Calculated properties

formula & symmetry & case & theory & remark & result \\
\hline
non-crystalline Al$_2$O$_3$ with 7.2 surface OH groups per square nanometer & - & reaction O-H* + MoO2Cl2 → O-MoO2Cl* + HCl at a full inhibitor layer of HCOOH (bound by HCOOH + OH* → CHO2* + H2O; 4.5 per nm²), less one molecule per cell,, 1.11 nm² cell, gas at 10 Pa & transition-state theory on optB88-vdW//r2SCAN+rVV10 & not checked against measurements; an unconfirmed saddle; one patch of a glass that a learned potential made; the slab has a lower form; with estimated vibrations & log₁₀ of the net reaction rate per surface site (s⁻¹) at 250 °C, side reactions ignored -3.6; log₁₀ of the net reaction rate per surface site (s⁻¹) at 400 °C, side reactions ignored -2.8; log₁₀ of the net reaction rate per surface site (s⁻¹) at 550 °C, side reactions ignored -2.3 \\
gas-phase dissociative ionization e⁻ + Ta(NtBu)H → TaH⁺ + NtBu + 2 e⁻ & - & - & PBE0-D3(BJ)//ωB97X-D3(BJ) & not checked against measurements; a ground state's spin is unsure; lacks the spin-orbit correction & thermochemical onset at 0 K 13.17 eV \\
the reaction N(CH3)3* → CH3N(CH2)CH3* + H* on Co(0001) & - & - & harmonic transition-state theory on rev-vdW-DF2 & this method missed its lab check on barriers & log10 of the forward rate coefficient in s⁻¹ at 200 °C 5.3; log10 of the forward rate coefficient in s⁻¹ at 300 °C 6.6; log10 of the forward rate coefficient in s⁻¹ at 400 °C 7.5; log10 of the backward rate constant in site⁻¹ s⁻¹ at 300 °C and unit coverages 4.4; common logarithm of the reaction probability per molecule striking the surface from the gas at 300 °C -1.9 \\
gas-phase dissociative ionization e⁻ + SnMe2F → SnMe2 + F⁺ + 2 e⁻ & - & - & ωB97M-V//ωB97X-D3(BJ) & not checked against measurements & thermochemical onset at 0 K 21.46 eV \\
180° domain wall on the (010) plane of Pca2_1 Hf$_{0.5}$Zr$_{0.5}$O$_2$ & - & with the tetragonal pattern kept and the polar layers in register, cations ordered in planes that alternate along c & r2SCAN+rVV10 & - & mean Hf bond length in the bulk-like region of a domain 2.144 Å; mean Zr bond length in the bulk-like region of a domain 2.159 Å; Hf mean bond length (domain wall) 2.156 Å; Zr mean bond length (domain wall) 2.183 Å; average Hf bond length in the activated state for wall propagation 2.150 Å; average Zr bond length in the activated state for wall propagation 2.162 Å \\
methylated amorphous SiO$_2$ with 2.8 × 10¹⁴ Si-CH$_3$/cm² and 1.4 × 10¹⁴ OH/cm² (SiOCH model) & - & butanethiol adsorbed, 1.45 nm² cell, gas at 10 Pa & transition-state theory on ωB97M-V//r2SCAN+rVV10 & not checked against measurements; one patch of a glass that a learned potential made; the slab may have a lower form & log10 of the equilibrium fractional coverage by the intact molecule at 250 °C, ignoring reactions -6.2 \\
surface reaction AlH(CH$_3$)I* → AlH(CH$_3$)* + I* on the Al-terminated γ-TiAl(110) surface & - & - & r2SCAN+rVV10//rev-vdW-DF2 & the same calculation in rev-vdW-DF2 missed its lab check; the slab's lower magnetic state isn't used & reaction barrier measured from the adsorbed reactant 0.07 eV; TS energy vs. gas-phase reactant -2.03 eV \\
monoclinic hafnium oxide & P2$_1$/c, No. 14 & carbon-hydrogen pair (C$_\text{O}$–H$_\text{i}$), on the O site with 3 Hf neighbours at a mean 2.08 Å, net spin 1 μB at charge +2 and 0 μB at charge +1 & DD-r2SCAN & it has rearranged away from the named sites; one charge is never the lowest (negative U); the host also self-traps holes; such values missed their lab check & emission bandwidth at 0 K for hole capture by a center of charge +1 0.56 eV \\